{"compound": "reaction Cu(hfac)(vtms)* → Cu(vtms)* + hfac* on Al/Cu-terminated θ-CuAl2(101)", "system": "hfac: hexafluoroacetylacetonate, vtms: vinyltrimethylsilane, SiC5H12", "method": "harmonic transition-state theory on r²SCAN+rVV10//rev-vdW-DF2", "remark": "the same calculation in rev-vdW-DF2 missed its lab check on barriers; the surface itself rearranges", "base-10 logarithm of the per-site reverse rate constant in s⁻¹ at 300 °C and unit coverages": 2.9}
{"compound": "the reaction CH3C(CH2)NCHCHNC(CH3)CH3* → CH3C(CH3)NCHCHN* + CH3CCH2* on Al-terminated NiAl(100)", "method": "RPBE//rev-vdW-DF2", "remark": "the barrier may be too low, as DFT didn't follow the whole path", "activation barrier relative to the adsorbed reactant [eV]": 0.72}
{"compound": "NiCl2* on NiSi(010) (Ni/Si termination, cell with b < a < c)", "method": "RPBE//rev-vdW-DF2", "remark": "the same calculation in rev-vdW-DF2 missed its lab check on binding energies; some starts fell apart, so it may be short-lived", "harmonic free energy of adsorption at 10 Pa and 200 °C [eV]": -1.37, "harmonic free energy of adsorption at 10 Pa and 300 °C [eV]": -1.11, "harmonic free energy of adsorption at 10 Pa and 400 °C [eV]": -0.84}
{"compound": "α-cristobalite SiO2(101) surface with 4.9 single silanol groups per nm²", "system": "band of the Si-O stretch of OH bonded to Si (2 modes per cell) at the reacting site before the step O-Ru(C5H5)* + H2O + H2O → O-Ru(OH)* + CpH + H2O (earlier: RuCp2 binds at O-H and loses Cp as CpH), cell area 1.6 nm²", "method": "r²SCAN+rVV10", "remark": "not checked against measurements", "IR intensity per cell with the field normal to the surface [km/mol]": 130}
{"compound": "reaction ZrBr4* + Al* → ZrBr3* + AlBr* on Al-terminated D023-ZrAl3(110)", "method": "harmonic transition-state theory on r²SCAN+rVV10//rev-vdW-DF2", "remark": "the same calculation in rev-vdW-DF2 missed its lab check on barriers; the saddle is only one stage's, and another may be higher; the barrier may be too low, as DFT didn't follow the whole path; DFT didn't follow the whole path", "log10 k_fwd (s⁻¹ per site, unit coverages) at 200 °C": 1.9, "log10 k_fwd (s⁻¹ per site, unit coverages) at 300 °C": 3.8, "log10 k_fwd (s⁻¹ per site, unit coverages) at 400 °C": 5.1, "base-10 logarithm of the per-site reverse rate constant in s⁻¹ at 300 °C and unit coverages": 9.6}
{"compound": "a-HfO2 with 6.7 OH per nm², modified by swapping OH for Cl at 6.7 per nm²", "system": "recoil ejection of HfCl from the surface, 15.38 eV recoil along the outward surface normal applied to HfCl as a unit, bridging ligands included, 3 Hf-O, 3 Hf-Cl and 1 Cl-Hf surface bonds, Hf 3.66 Å beneath the topmost atom, 1.19 nm² supercell, T = 0 K, single MD trajectory, fragment taken as the kicked atoms with any ligands carried along, less any that detached", "method": "r²SCAN molecular dynamics", "remark": "may be off, as the trajectory didn't conserve energy well; a learned potential made the glass", "rise of the departing fragment at 179.74 fs [Å]": 3.52, "rise of the departing fragment at 227.74 fs [Å]": 4.01, "rise of the departing fragment at 296.69 fs [Å]": 4.52, "rise of the departing fragment at 376.18 fs [Å]": 5.00, "rise of the departing fragment at 436.18 fs [Å]": 5.52, "rise of the departing fragment at 505.14 fs [Å]": 6.02}
{"compound": "bare In0.5Ga0.5As(110)", "system": "O atom (bonded to 2 O) of intact adsorbed O3, coverage 0.69 per nm²", "method": "PBEsol ΔSCF on r²SCAN+rVV10 geometries", "remark": "not checked against measurements; the alloy is an ordered stand-in; at best metastable, as a reacted form is lower; less sure, as electrons probably drifted into a level that the hole pulls down", "O 1s BE shift relative to gas-phase O3, O bonded to 2 O [eV]": -9.13}
{"compound": "Ga2O3 in the amorphous phase", "system": "Ga atom (bonded to 4 O; 3.63 Å from the defect) at interstitial H (charge -1; as a hydroxyl; nearest metals Ga at 2.4 Å, Ga at 2.5 Å, Ga at 2.7 Å, Ga at 2.9 Å and Ga at 3.2 Å)", "method": "r2SCAN", "remark": "not checked against measurements; a learned potential made the glass; metals trap two of the electrons; includes a lasting rearrangement of the glass; without the cell's charged background, about 0.2 eV higher per unit of positive charge; with the core hole its sign may differ", "Ga 1s BE shift (initial state only) vs. mean Ga BE of the defect-free film [eV]": 0.15, "change in the atom's initial-state Ga 1s binding energy on introducing the defect [eV]": -0.11}